Task: estimate the RPBE result for vacancy-assisted diffusion of substitutional Ge on Nb sites in columbium (Nb) (path: the lowest for long-range travel) (remark: an unconfirmed saddle; the same calculation in PBEsol missed its lab check).
Answer: migration volume ΔV<sub>m</sub> = ∂E<sub>m</sub>/∂P 2.4 Å3, rate of change of the diffusion barrier with equibiaxial tensile strain in the (110) plane, lowest value over orientations -29 meV/%, highest slope of migration energy vs. tensile biaxial strain in the (110) plane among hop orientations 4 meV/% and change in migration barrier per unit tensile strain, uniaxial stress along [100] -7 meV/%

Q: What does GGA-PBEsol give for N<sub>i</sub> diffusion in C54 titanium disilicide (path: the lowest for long-range travel along one line) (remark: a rival form or path lies close; not checked against measurements)?
A: The migration volume ΔV<sub>m</sub> = ∂E<sub>m</sub>/∂P is -0.6 Å3, the strain derivative of the migration barrier for biaxial strain in the (001) plane (tensile positive) is -27 meV/% and the change in migration barrier per unit tensile strain, uniaxial stress along [100] is -21 meV/%.